Simulation summary

## Ca3Mg4La [P4/mmm]
LDA results
D(E) averaged from about 0.4 eV below to about 0.4 eV above E<sub>F</sub>: 0.971 states/eV per atom

## ZnAuAg<sub>3</sub> [Cm]
r2SCAN+SOC results
D(E) averaged from about 0.4 eV below to about 0.4 eV above E<sub>F</sub>: 0.266 states/eV per atom

## Ti<sub>5</sub>Zn<sub>2</sub>Al [I4/mmm]
GGA-PBEsol results
remark: doubtful: it relaxed to a cell whose proportions differ from the given one's by over 8%
D(E) averaged from about 0.4 eV below to about 0.4 eV above E<sub>F</sub>: 1.007 states/eV per atom

## TaNb<sub>7</sub>N<sub>4</sub> [P3m1]
OFR2 results
D(E) averaged from about 0.4 eV below to about 0.4 eV above E<sub>F</sub>: 0.435 states/eV per atom

## Ca2PtAu [Amm2]
LDA results
D(E) averaged from about 0.4 eV below to about 0.4 eV above E<sub>F</sub>: 0.380 states/eV per atom

## La<sub>2</sub>RuIrP<sub>2</sub>O<sub>2</sub> [P-4m2], point defect N<sub>i</sub><sup>×</sup>, 32-atom host supercell
optB88-vdW results
D(E) averaged from about 0.4 eV below to about 0.4 eV above E<sub>F</sub>: 0.142 states/eV per atom

## IrPt<sub>7</sub> [Fm-3m], point defect Va<sub>Pt</sub><sup>×</sup> (next to 12 Pt), 32-atom host supercell
OFR2 results
D(E) averaged from about 0.4 eV below to about 0.4 eV above E<sub>F</sub>: 1.481 states/eV per atom

## D0c Pt<sub>3</sub>Al, point defect Ni<sub>Al</sub>, 25% Ni-doped
WC results
D(E) averaged from about 0.4 eV below to about 0.4 eV above E<sub>F</sub>: 0.926 states/eV per atom
spin polarization near the Fermi level: -13.22 %
total spin moment m<sub>s</sub> of the cell: 1.151 Bohr magnetons
largest on-site spin moment: 0.692 Bohr magnetons

## Ag<sub>5</sub>ZnSb [P4/mmm], point defect Ni<sub>Zn</sub>, sublattice concentration 1/4
HSE results
D(E) averaged from about 0.4 eV below to about 0.4 eV above E<sub>F</sub>: 0.331 states/eV per atom

## V<sub>2</sub>MoFe [Fm-3m]
LDA results
D(E) averaged from about 0.4 eV below to about 0.4 eV above E<sub>F</sub>: 0.845 states/eV per atom

## ScPdNiGa [F-43m]
WC results
D(E) averaged from about 0.4 eV below to about 0.4 eV above E<sub>F</sub>: 0.593 states/eV per atom

## W<sub>4</sub>Mo<sub>3</sub> [C2/m]
GGA-PBEsol results
D(E) averaged from about 0.4 eV below to about 0.4 eV above E<sub>F</sub>: 0.548 states/eV per atom

## LaYGa<sub>2</sub>Al<sub>2</sub> [P-3m1], point defect La<sub>i</sub><sup>×</sup>, 24-atom host supercell
OFR2 results
D(E) averaged from about 0.4 eV below to about 0.4 eV above E<sub>F</sub>: 0.416 states/eV per atom

## Co<sub>5</sub>Pd<sub>3</sub> [I4/mmm]
GGA-PBEsol results
D(E) averaged from about 0.4 eV below to about 0.4 eV above E<sub>F</sub>: 1.117 states/eV per atom
spin polarization near the Fermi level: -70.42 %
largest on-site spin moment: 1.850 Bohr magnetons

## FeIr<sub>3</sub> [Pm-3m]
HSE results
D(E) averaged from about 0.4 eV below to about 0.4 eV above E<sub>F</sub>: 0.627 states/eV per atom
spin polarization near the Fermi level: 1.75 %

## VMo<sub>3</sub>Ge<sub>5</sub>Si<sub>3</sub> [Pm], neutral antisite vanadium on the molybdenum sublattice (site 1 of 3), 24-atom host supercell
r2SCAN+SOC results
D(E) averaged from about 0.4 eV below to about 0.4 eV above E<sub>F</sub>: 0.338 states/eV per atom

## Sc<sub>3</sub>Ru<sub>2</sub>Co [C2/m]
HSE results
D(E) averaged from about 0.4 eV below to about 0.4 eV above E<sub>F</sub>: 0.462 states/eV per atom

## Sc5Ag4In [P4/mmm], neutral Ag vacancy (site 2 of 2), 40-atom cell
GGA-PBEsol results
D(E) averaged from about 0.4 eV below to about 0.4 eV above E<sub>F</sub>: 1.007 states/eV per atom

## Ca<sub>3</sub>PtNi<sub>8</sub> [R-3m], point defect Ba<sub>Ca</sub> (20-fold site), sublattice concentration 1/9
r2SCAN+rVV10 results
D(E) averaged from about 0.4 eV below to about 0.4 eV above E<sub>F</sub>: 0.833 states/eV per atom
spin polarization near the Fermi level: -50.62 %
total spin moment m<sub>s</sub> of the cell: 9.208 Bohr magnetons
largest on-site spin moment: 0.512 Bohr magnetons

## Ti<sub>3</sub>GaCN [P-3m1], point defect Va<sub>Ti</sub><sup>×</sup> (next to 6 N), 48-atom host supercell
HSE results
D(E) averaged from about 0.4 eV below to about 0.4 eV above E<sub>F</sub>: 0.273 states/eV per atom

## SrAu<sub>3</sub>Ge [C2/m], point defect Au<sub>Ge</sub><sup>×</sup>, 30-atom host supercell
HSE results
D(E) averaged from about 0.4 eV below to about 0.4 eV above E<sub>F</sub>: 0.292 states/eV per atom

## ZrTe<sub>3</sub> [P2<sub>1</sub>/m]
HSE06+D3(BJ) results
D(E) averaged from about 0.4 eV below to about 0.4 eV above E<sub>F</sub>: 0.221 states/eV per atom

## Mn<sub>3</sub>Fe<sub>2</sub>Pd<sub>2</sub>Ni<sub>3</sub> [P4mm], point defect Au<sub>Pd</sub> (next to 8 Fe and 4 Pd), 12.5% Au-doped
EV93 results
D(E) averaged from about 0.4 eV below to about 0.4 eV above E<sub>F</sub>: 0.674 states/eV per atom
spin polarization near the Fermi level: -52.33 %
total spin moment m<sub>s</sub> of the cell: 78.5 Bohr magnetons
largest on-site spin moment: 3.660 Bohr magnetons

## ZrNbSi2As2 [P4mm]
LDA results
D(E) averaged from about 0.4 eV below to about 0.4 eV above E<sub>F</sub>: 0.285 states/eV per atom

## Ti2TaNbRu2Al10 [I4/mmm]
PBEsol+SOC results
D(E) averaged from about 0.4 eV below to about 0.4 eV above E<sub>F</sub>: 0.646 states/eV per atom
E<sub>mix</sub> (ref. TiTaRuAl<sub>5</sub> and TiNbRuAl<sub>5</sub>, both P4/mmm): -0.050 meV atom⁻¹

## LaRhZn<sub>11</sub> [P-1], point defect H<sub>i</sub><sup>×</sup>, 26-atom host supercell
r2SCAN+D3(BJ) results
D(E) averaged from about 0.4 eV below to about 0.4 eV above E<sub>F</sub>: 0.312 states/eV per atom

## Pd<sub>2</sub>Ag<sub>5</sub> [C2/c]
GGA-PBEsol results
D(E) averaged from about 0.4 eV below to about 0.4 eV above E<sub>F</sub>: 0.299 states/eV per atom
Hill shear modulus: 42.83 GPa
modulus of elasticity (Hill average): 116.6 GPa
ν<sub>H</sub>: 0.361
speed of sound (longitudinal, polycrystalline): 4.201 km s⁻¹
polycrystalline transverse sound velocity: 1.959 km s⁻¹

## TaRu<sub>2</sub>RhAl<sub>2</sub> [P4mm], point defect Va<sub>Ru</sub><sup>×</sup> (site 4 of 4), 48-atom host supercell
GGA-PBEsol results
D(E) averaged from about 0.4 eV below to about 0.4 eV above E<sub>F</sub>: 0.548 states/eV per atom

## D03 Fe<sub>3</sub>Ge, point defect Ni<sub>Ge</sub>, sublattice concentration 1/8
optB88-vdW results
D(E) averaged from about 0.4 eV below to about 0.4 eV above E<sub>F</sub>: 0.996 states/eV per atom
spin polarization near the Fermi level: -24.71 %
total spin moment m<sub>s</sub> of the cell: 46.89 Bohr magnetons
largest on-site spin moment: 2.476 Bohr magnetons

## CdO [Fm-3m], point defect N<sub>O</sub>, sublattice concentration 1/16
r²SCAN results
D(E) averaged from about 0.4 eV below to about 0.4 eV above E<sub>F</sub>: 0.283 states/eV per atom

## V5S8 [C2/m], Fe substituting for V (site 1 of 3), 1 in 10
r²SCAN results
remark: doubtful
D(E) averaged from about 0.4 eV below to about 0.4 eV above E<sub>F</sub>: 0.483 states/eV per atom
spin polarization near the Fermi level: 10.81 %
total spin moment m<sub>s</sub> of the cell: 8.565 Bohr magnetons
largest on-site spin moment: 1.624 Bohr magnetons

## MnPt<sub>5</sub>Ni<sub>6</sub> [Cmmm]
GGA-PBEsol results
D(E) averaged from about 0.4 eV below to about 0.4 eV above E<sub>F</sub>: 1.486 states/eV per atom
spin polarization near the Fermi level: -12.13 %
Hill shear modulus: 91.01 GPa
modulus of elasticity (Hill average): 238.2 GPa
largest on-site spin moment: 3.284 Bohr magnetons
ν<sub>H</sub>: 0.309